Calculations on the neutral zinc vacancy (VZn) (site 3 of 5) in MgZn5S2Se4 (No. 8) (24-atom cell, μ_i = μ_i(pure element)) with OFR2 (remark: doubtful: it includes the strain energy of another functional's geometry) yield an E_form of 3.96 eV.
With r²SCAN, we obtain for the neutral niobium vacancy (VNb) (site 3 of 6) in Nb14WPt (No. 65) (32-atom cell, μ_i = μ_i(pure element)) an E_form of 3.37 eV.
Calculations on the neutral selenium vacancy (VSe) in MoSSe (No. 51) (24-atom cell, μ_i = μ_i(pure element)) with HSE06+D3(BJ) (remark: doubtful: it includes the strain energy of another functional's geometry) yield an E_form of 3.75 eV.
With PET-OMat-S (machine-learned potential), we obtain for a neutral Sr vacancy (site 1 of 2) in Sr5Cu2O8 (I4/mmm) (45-atom cell, from the pure elements) an E_form of 5.42 eV.
With HSE06, we obtain for the neutral indium vacancy (VIn) (site 1 of 5) in In5AlAs2Sb4 (No. 1) (36-atom cell, μ_i = μ_i(pure element)) (remark: doubtful: it includes the strain energy of another functional's geometry) an E_form of 3.85 eV.
Calculations on the neutral zinc vacancy (VZn) in Pd2NiZn (No. 225) (32-atom cell, μ_i = μ_i(pure element)) with PET-OMat-S (machine-learned potential) yield an E_form of 2.21 eV.
With vdW-DF, we obtain for the neutral oxygen vacancy (VO) (next to 2 Ta) in Pb2FeTaO6 (No. 38) (30-atom cell, μ_i = μ_i(pure element)) (remark: not the ground state; doubtful: it includes the strain energy of another functional's geometry) an E_form of 4.86 eV.
With PBEsol, we obtain for the neutral lithium vacancy (VLi) in Cs2LiBi (No. 63) (32-atom cell, μ_i = μ_i(pure element)) an E_form of 1.38 eV.